First-principles data

PBE+U gives BaFeO7V2 (Pmn21) a largest spin moment on one atom of 4.140 μB.